Simulation summary

## AgInSe2 [R-3m], Te substituting for Se, 1 in 26
PET-OMAD-S (machine-learned potential) results
ΔE_sub: 0.40 eV

## KAuTe [P63/mmc], Pb substituting for Au, 12.5% Pb
r2SCAN meta-GGA results
remark: doubtful: the moment doesn't fit the electron count, so bands are partly filled on this k-mesh
total magnetization of the cell: 0.556 μ_B
highest spin moment of any atom: 0.181 μ_B

## SnPbGeBr6 [P312]
DFT-LDA results
formation energy from the elements: -1.00 eV atom⁻¹

## BeMg5S3Te3 [Cm]
PET-OMat-S+D3(BJ) (machine-learned potential) results
volume: 25.0 Å^3/atom

## Eu2Se3S [Imm2]
DFT (PBEsol) results
crystallographic density Dx: 6.320 g/cm3
average nearest-neighbor distance ⟨dNN⟩: 2.664 Å
length of lattice vector a: 4.084 Å
lattice parameter b: 12.92 Å
length of lattice vector c: 5.705 Å
nearest-neighbor distance averaged over Se atoms: 2.664 Å

## NiCo2Ta [P4/mmm], neutral vacancy on the nickel sublattice, 32-atom cell, from the pure elements
PET-OMat-S (machine-learned potential) results
defect formation energy: 2.24 eV

## Mo2V [I4/mmm], (001) facet, 13.8 Å film
HSE06 hybrid DFT results
remark: doubtful: it includes the strain energy of another functional's geometry
surface energy σ: 4.04 J/m2

## Ga4Co2RuY [R-3m], (10-10) facet, 4.7 Å film
HSE12s results
density of electronic states g(E) within roughly 0.2 eV on either side of the Fermi level: 0.329 states/eV per atom
spin polarisation near the Fermi level: 5.25 %
highest spin moment of any atom: 2.052 μ_B

## Ga2Ru3La5 [I213], tin dopant on a gallium site, 1 in 8
r²SCAN+D3(BJ)-ATM results
ΔE_sub: -0.21 eV

## Zr3Fe2Cu, (110) film, about 9 Å thick, with Au for the outermost Cu
HSE06 hybrid DFT results
density of electronic states g(E) within roughly 0.2 eV on either side of the Fermi level: 0.520 states/eV per atom

## Cr3Hf2Si [P63/mmc], yttrium dopant on a hafnium site, 25% Y
rev-vdW-DF2 results
density of electronic states g(E) within roughly 0.4 eV on either side of the Fermi level: 1.027 states/eV per atom

## GaFeCaO4 [Cmcm]
PBEsol+DMFT results
largest long-lived d-shell local moment in the paramagnetic state: 4.690 μ_B
largest instantaneous d-electron local moment: 4.719 μ_B

## BaMnIrAs2 [I-4m2], neutral Mn-on-Ir antisite, 25-atom cell
r2SCAN meta-GGA results
remark: not the ground state
average outward movement of the atoms coordinating the defect site: 0.031 Å
largest displacement of a host atom: 0.108 Å

## Ga2RuCa [R-3m], (11-20) facet, 8.4 Å film
HSE06 hybrid DFT results
remark: doubtful: it includes the strain energy of another functional's geometry
surface energy σ: 1.26 J/m2

## ZrSn3S7Se [Pm]
MACE-MPA-0+D3(BJ) (machine-learned potential) results
lowest zone-centre optic mode frequency (negative when imaginary): 41.18 cm^-1

## Rh2Cr [P63/mmc], (10-10) facet, 4.6 Å film
r2SCAN meta-GGA results
remark: doubtful
net spin moment: 0.32 Bohr magnetons per atom

## alpha-Ge3N4, sodium dopant on a germanium site (site 2 of 2), 1 in 12
HSE06 hybrid DFT results
length of lattice vector a: 8.418 Å
length of lattice vector c: 5.925 Å
⟨d⟩ from the doped site to its 4 NNs: 2.146 Å
volumetric strain based on volume per atom: 4.038 %

## W3TaS2Se6 [Pm], iodine dopant on a selenium site (site 5 of 6), 1 in 12
r²SCAN+D3(BJ) results
density of electronic states g(E) within roughly 0.4 eV on either side of the Fermi level: 0.298 states/eV per atom

## Pb3Zn2S5 [Cm], Sb substituting for S (site 3 of 5), 1 in 15
HLE17 results
remark: doubtful: the moment doesn't fit the electron count, so bands are partly filled on this k-mesh
total magnetization of the cell: 0.556 μ_B
highest spin moment of any atom: 0.103 μ_B

## WNbTa2S8 [P3m1], neutral vacancy on the sulfur sublattice (site 8 of 8), 48-atom cell
r²SCAN+rVV10 results
average outward movement of the atoms coordinating the defect site: -0.029 Å
largest displacement of a host atom: 0.065 Å

## InGaSeTe [P3m1]
r²SCAN+D3(BJ) results
length of lattice vector a: 4.042 Å
length of lattice vector c: 25.41 Å

## Ag2CuFr3Sb2 [C2/m]
r2SCAN meta-GGA results
Debye temperature from elastic constants: 94.68 K

## In3PtMg12 [P4/mmm], tin dopant on an indium site (site 2 of 2), 1 in 6
revTPSS results
density of electronic states g(E) within roughly 0.4 eV on either side of the Fermi level: 0.408 states/eV per atom

## Al8CuTi3 [Imm2], neutral vacancy on the aluminum sublattice (site 7 of 8), 24-atom cell
r2SCAN meta-GGA results
average outward movement of the atoms coordinating the defect site: -0.006 Å
largest displacement of a host atom: 0.109 Å